First-principles data

## type-VIII clathrate Si, substitutional Ga dopant (Ga_Si) (site 2 of 4), 1-in-46 replacement
GGA-PBE results
ΔE_sub: 1.2 eV